orthorhombic Ba3SiCl2 in #71, Se_{Cl} defect, 1 out of 10
functional: BEEF-vdW
remark: doubtful: it includes the strain energy of another functional's geometry
substitution energy: 0.31 eV

trigonal Sn3SeTe2 in #164, Sb_{Se} defect, 1 out of 4
functional: r2SCAN+rVV10
remark: doubtful: it includes the strain energy of another functional's geometry
substitution energy: 0.90 eV

SrSiO3 in Pm-3m, Pt substituting for Si, 1 in 8
functional: SG4
substitution energy: 7.61 eV

Pt2S3Se, P_{S} defect (site 3 of 3) in a sheet, 1 out of 18
functional: GGA-PBEsol
substitution energy: 1.10 eV

rock-salt ZnO, P_{O} defect, 1 out of 27
functional: r2SCAN+D4
substitution energy: 6.17 eV

trigonal In3PSb2 in #156, Se_{P} defect (site 2 of 2), 1 out of 6
functional: vdW-DF3-opt2
substitution energy: -0.39 eV

trigonal InGa3PAs3 in #156, Se_{P} defect, 1 out of 4
functional: MACE-MPA-0 (machine-learned potential)
substitution energy: -0.32 eV

geikielite (MgTiO3) in R-3, Na substituting for Mg, 1 in 8
functional: r²SCAN
substitution energy: 4.77 eV